Computed values

According to LAK on r²SCAN geometries, an H atom (neighbours Zn at 1.76 Å (which has 3 O), In at 1.91 Å (4 O); nearest O at 2.64 and 2.75 Å) at an O vacancy holding two H (charge +2; as one H on metal and a hydroxyl; the missing O was bonded to 1 In, 1 Ga and 1 Zn; nearest metals Zn at 1.9 Å, In at 2.1 Å, Ga at 2.7 Å, Zn at 3.4 Å and Zn at 3.4 Å) in amorphous InGaZnO4 of low density (5.53 g/cm³) (remark: such values missed their lab check, which had only other elements; a learned potential made the glass) has a quadrupole coupling C_Q of ²H of 0.053 MHz and a field-gradient asymmetry η of 0.30.